First-principles data

TiV2NbO8 in Pmmm, +0.8% uniaxial strain along [100] by PBE -> distance from O to its farthest first-shell neighbor 1.995 Å, mean lateral strain ε_lat -0.258 %
InBAs2 in P-4m2, no. 115, +3% biaxial strain in the (001) plane by LDA (remark: without LO-TO splitting) -> ω_max(Γ) 564 cm^-1
elemental manganese in Im-3m, no. 229 by CHGNet 0.3.0 (machine-learned potential) (remark: not the ground state) -> elastic stiffness coefficient c11 141.0 GPa, elastic stiffness coefficient c12 151.4 GPa, elastic stiffness coefficient c44 49.87 GPa
Nb5S4 in I4/m by r2SCAN+rVV10 -> calculated band-gap energy 0.00 eV
BaAg2ZrTe4 in Cmm2, no. 35 by AM05 -> electron effective mass 0.51 m₀
HfSiO4 in R-3m by vdW-DF -> harmonic average of the effective mass of holes over crystal directions 0.966 m₀
LuAuSSe in I41md, no. 109 by r2SCAN+D3(BJ) (remark: doubtful: it includes the strain energy of another functional's geometry) -> formation energy from the elements -1.22 eV per atom
Al4AsSb3 in R3m, no. 160 by PBE -> volume 28.7 Å3/atom
La2GeBr2, sheet by HSE06@PBE -> ionisation energy 4.79 eV
TaSbO5 in I4mm, no. 107, at 20 GPa by optB88-vdW -> calculated band-gap energy 1.26 eV
TaWO4 in Cmmm, no. 65, -1% biaxial strain in the (001) plane by PBE -> distance from Ta to its farthest first-shell neighbor 2.068 Å, strain perpendicular to the (001) plane 0.837 %
Zn2SnS3 in P-3m1, no. 164 by PBEsol -> elastic stiffness coefficient c33 130.5 GPa, elastic stiffness coefficient c44 40.04 GPa, Poisson's ratio (Voigt–Reuss–Hill average) 0.317, longitudinal sound speed in the polycrystalline material 4.933 km s⁻¹, polycrystalline transverse sound velocity 2.551 km s⁻¹, Debye temperature (elastic) 323.4 K